First-principles data

| Formula | Symmetry | Case | Theory | Remark | Result |
|---|---|---|---|---|---|
| homogeneous gas reaction in which ZrCl4 and AlH3 swap ligands to yield ZrHCl3 and AlH2Cl | - | - | collision-limit rate theory on CCSD(T)//ωB97X-D3(BJ) | not checked against measurements; no saddle was found, and the real rate may be far lower | log10 of an upper bound on the rate constant in cm³ molecule⁻¹ s⁻¹ (100 °C, high-pressure limit) -13.3; log10 of an upper bound on the rate constant in cm³ molecule⁻¹ s⁻¹ (200 °C, high-pressure limit) -12.1; log10 of an upper bound on the rate constant in cm³ molecule⁻¹ s⁻¹ (300 °C, high-pressure limit) -11.3; log10 of an upper bound on the rate constant in cm³ molecule⁻¹ s⁻¹ (400 °C, high-pressure limit) -10.8 |
| amorphous indium gallium zinc oxide with an atomic ratio of In:Ga:Zn = 4:1:1 | - | Zn atom (bonded to 5 O; 3.89 Å from the defect) at interstitial H (charge -1; as H on metal; nearest metals Zn at 1.7 Å, Ga at 1.7 Å, Zn at 2.3 Å, Zn at 2.7 Å and Ga at 3.1 Å) | LAK on r2SCAN geometries | such values missed their lab check; a learned potential made the glass; usually not the lowest form at this charge | quadrupole coupling C_Q of ⁶⁷Zn -22.1 MHz |
| gas-phase reaction SiF3(OtBu) → SiF3 + OtBu | - | - | a collision-limit estimate on ωB97M-V//PBE0-D3(BJ) | not checked against measurements | log10 of an upper bound on the high-pressure rate constant in s⁻¹ (200 °C) -39.8; log10 of an upper bound on the high-pressure rate constant in s⁻¹ (300 °C) -29.4; log10 of an upper bound on the high-pressure rate constant in s⁻¹ (400 °C) -22.2 |
| the reaction Co(cyclo[CCHCHCHCH])* → Co* + cyclo[CCHCHCHCH]* on Al/Co-terminated CoAl(110) | - | - | r2SCAN+rVV10//rev-vdW-DF2 | this method puts whole depositions too far uphill; the energy of spin polarization is rev-vdW-DF2's; the program warned about an electronic state; the slab's lower magnetic state isn't used | reaction energy (each species adsorbed separately) 0.98 eV |
| amorphous InGaZnO4 with a low mass density of 4.75 g cm⁻³ | - | O atom (bonded to 1 In, 1 Ga and 1 Zn at 1.82 to 2.15 Å), non-defective cell, melt-quench realization 6 | LAK on r2SCAN geometries | such values missed their lab check; a learned potential made the glass | quadrupole coupling C_Q of ¹⁷O 3.69 MHz |
| reaction of adsorbed CH with adsorbed O to form adsorbed OH and adsorbed C on Ru(10-11) | - | - | r2SCAN+rVV10//rev-vdW-DF2 | the same calculation in rev-vdW-DF2 missed its lab check | activation barrier from the separately adsorbed reactants 1.95 eV |
| methylated a-SiO2 representing SiOCH, with surface densities of 2.8 nm⁻² for Si-CH3 and 1.4 nm⁻² for OH | - | reaction C-H* + RuO4 → C-(RuO4·H)* at a full inhibitor layer of acetic acid (bound by AcOH + OH* → C2H3O2* + H2O; 0.7 per nm²), 10 Pa gas pressure, 1.45 nm² cell | transition-state theory on r2SCAN+rVV10 | not checked against measurements; one patch of a glass that a learned potential made; the product can fall back, so it assumes a further step that takes 1 s; the slab may have a lower form; with estimated vibrations | log10 of the net rate per site in s⁻¹, ignoring competing reactions (150 °C) -8.2; log10 of the net rate per site in s⁻¹, ignoring competing reactions (250 °C) -6.6; log10 of the net rate per site in s⁻¹, ignoring competing reactions (350 °C) -6.4 |
| amorphous-phase MgSiO3 | - | reaction Si-O + H2O → Si-OH + H-O of one molecule with one Si-O bond, scission of one typical 1.62 Å bond, first shell of attacked Si: 4 O, of departing O: 1 Si + 2 Mg, O-centered angles involving this bond 98° and 130° | PBE0-D3(BJ) on r2SCAN+rVV10 geometries | barely checked against measurements; a learned potential made the glass; other bonds change too; probably about 0.2 eV too low, to judge by coupled cluster on molecules; the search is unsure in glasses with a metal; includes the molecule's move from another atom, where it may react more easily; the attacked bond doesn't fully break | activation barrier (from the molecule's lowest state beside the bond) 2.75 eV |
| gaseous ClO3F⁺ | - | doublet, cation of: fluorotrioxochlorine | ωB97X-D3(BJ) | - | highest Hirshfeld spin population on one O atom 0.73; Hirshfeld spin population on the F atom -0.01 |
| Ga-substituted wurtzite Al0.67Sc0.33N (25% cation-site substitution) | - | zero stress, one Al20Sc16Ga12N48 SQS supercell, coherent switching path through the planar layered-hexagonal structure | DFT-r2SCAN | not checked against measurements | switching barrier 147.7 meV per formula unit; energy of the reversed state relative to the start, with the dopants left in place 0.4 meV per formula unit |
| bare Cu(111) | - | (cyclopentadienyl)tris(dimethylamido)hafnium adsorbed on a full inhibitor layer of diethyl sulfide (bound by Et2S → C4H9S* + ½ H2; 2.7 per nm²), 1.48 nm² cell, gas at 10 Pa | transition-state theory on rev-vdW-DF2//r2SCAN+rVV10 | not checked against measurements; with estimated vibrations | log10 of the equilibrium fractional coverage by the intact molecule, ignoring reactions (250 °C) -9.8 |
| phosphosilicate glass with one P to eight Si (modelled as Si32P4O74) | - | reaction P=O + H2O → P(OH)-OH of one molecule with one P=O bond, lowest found in a search over such bonds | r2SCAN+rVV10 | this method missed its lab check on reaction energies; the glass is a bond-switching model | reaction energy (from the free gas and the empty glass, negative if favourable) -0.16 eV |
| Pca2_1 Hf0.5Zr0.5O2 (011) slab in vacuum (8 cation layers) | - | P along c, Hf and Zr ordered on alternate planes, F substituted for 3 O per 37 Å² on each face, 2 F per O removed | one-shot HSE06 on r2SCAN+rVV10 orbitals and geometries | not checked against measurements; the k-mesh can miss a band edge | ionisation energy (polarization's positive face) 9.29 eV; ionisation energy (polarization's negative face) 10.49 eV; electron affinity (polarization's positive face) 4.11 eV; electron affinity (polarization's negative face) 5.31 eV; calculated band gap (counting any surface states) 5.18 eV |
| Ti2AlC | P63/mmc | Al vacancy migration, matrix self-diffusion | RPBE on r2SCAN geometries | not checked against measurements; activation energies built on it missed their lab check | migration barrier (within the (001) plane) 0.80 eV |
| gas-phase reaction YCp2(vinyl) → YCp2 + vinyl | - | - | a collision-limit estimate on CCSD(T)//PBE0-D3(BJ) | not checked against measurements; the program warned about an electronic state | log10 of an upper bound on the high-pressure rate constant in s⁻¹ (200 °C) -19.2; log10 of an upper bound on the high-pressure rate constant in s⁻¹ (300 °C) -12.5; log10 of an upper bound on the high-pressure rate constant in s⁻¹ (400 °C) -7.9 |
| Mg-substituted wurtzite ZnO (33.3% cation-site substitution) | - | no applied stress, one SQS realization with cell contents Zn32Mg16O48 | r2SCAN+rVV10 | - | volume per cation site 23.43 Å³; c/a ratio 1.592; mean internal parameter u 0.3831 |